Computed values

With DFT (PBE), we obtain for a (110)-oriented surface of orthorhombic Ni2GeSi (space group Pmm2, orthorhombic) (6.9 Å thick film) a mean density of states in a window of roughly ±0.2 eV centred on E_F of 0.374 states/eV per atom. Calculations on a (111)-oriented surface of AuCu3-type Pd3Sc (9.1 Å thick film) with DFT (PBEsol) yield a mean density of states in a window of roughly ±0.2 eV centred on E_F of 0.689 states/eV per atom. Calculations on orthorhombic TiZrSi4 (space group F222, orthorhombic) with DFT (r2SCAN) yield a mean density of states in a window of roughly ±0.2 eV centred on E_F of 0.331 states/eV per atom. With DFT (r2SCAN), we obtain for orthorhombic Ni2PtFe (space group Pmmm, orthorhombic) a mean density of states in a window of roughly ±0.2 eV centred on E_F of 0.773 states/eV per atom, a Fermi velocity averaged over the Fermi surface of 3.403 10⁵ m/s, a spin polarization around the Fermi energy of -58.41 % and a largest atomic spin magnetic moment of 3.136 μ_B.